DFT results

Formula & Symmetry & Case & experiment & Theory & Remark & Result \\
\hline
2H-GaAs & - & - & GaAs (F-43m): band gap = 1.42 eV (298 K, direct) & HSE06@PBE & - & theoretical band-gap energy 1.1 eV \\
MnFe₂PdNi₂ & Cm & +2.4% biaxial strain in the (001) plane & - & LDA & - & magnetic moment per atom 1.6 μ_B/atom \\
GaAlP₂ & P4̄m2 & at 1.5 GPa & - & r²SCAN & without LO-TO splitting & maximum zone-center phonon frequency (no LO-TO splitting) 448 1/cm \\
BaSrTi₂O₆ & R3m & +2% biaxial strain in the (0001) plane & - & GGA-PBEsol & - & lattice parameter a 5.685 Å; lattice constant c 13.57 Å; mass density 5.465 g/cm3; average nearest-neighbor distance ⟨dNN⟩ 2.057 Å; shortest Sr–X distance (X in the first shell) 2.690 Å; d_max from Sr to its first coordination shell 2.902 Å \\